[BLYP] Fe5W3 (space group Im-3m), on the lattice of Mo5W3: theoretical band gap Eg = 0.00 eV
[optB88-vdW] Sb2Te3 (space group R-3m, #166), -2% (0001) biaxial strain: strain-induced change in total energy = 5.632 meV per atom, average in-plane normal stress (+ tensile, − compressive) = -1.328 GPa